Calculated properties

At the r²SCAN molecular dynamics level, the recoil ejection of AlF from the surface of fluorinated α-Al2O3(0001), with 15.3 bridging F per nm², then modified (O replaced by 2 F: 2.2 per nm²) (kick along the outward normal to the group AlF as a whole, which has 4 Al-F bonds to the surface and whose Al lies 1.34 Å below the highest atom, 1.37 nm² cell at 0 K, one trajectory after a recoil of 13.36 eV, the departing fragment being the kicked atoms with any ligands that hung on them, less any that have broken away) shows a magnetic moment within the departing fragment's atomic spheres (at 7.25 fs) of 0.00 μB, a magnetic moment within the departing fragment's atomic spheres (at 14.82 fs) of 0.00 μB, a magnetic moment within the departing fragment's atomic spheres (at 23.25 fs) of 0.00 μB, a magnetic moment within the departing fragment's atomic spheres (at 35.69 fs) of 0.00 μB, a magnetic moment within the departing fragment's atomic spheres (at 48.05 fs) of 0.00 μB and a magnetic moment within the departing fragment's atomic spheres (at 61.67 fs) of 0.00 μB.